DFT results

formula  system  functional  remark  W 4f7/2 core-level binding energy (CLBE, Fermi-level reference, aligned to one measured peak) [eV]  ΔBE(W 4f7/2) vs. the substrate peak [eV]
bare W(110)  surface W atom (bonded to 10 W, and to C of the adsorbate; 0.1 Å above the adsorbate-free surface's top heavy atom) beside intact adsorbed pyridine, coverage 0.88 per nm²  RPBE ΔSCF on r²SCAN+rVV10 geometries  its lab check passed, but had no case like this  31.30  -0.09